[r2SCAN molecular dynamics] Si(100)-(2×1), with one H on each dimer atom, then modified (H replaced by Cl: 0.8 per nm²), recoil ejection of SiCl from the surface, kick along the outward normal to the group SiCl as a whole, which has 3 Si-Si bonds to the surface and whose Si lies 1.94 Å below the highest atom, 1.18 nm² cell at 0 K, one trajectory after a recoil of 9.692 eV: instantaneous restoring force experienced by the SiCl moiety at time 116.77 fs = 0.67 eV/Å, instantaneous restoring force experienced by the SiCl moiety at time 149.77 fs = 0.39 eV/Å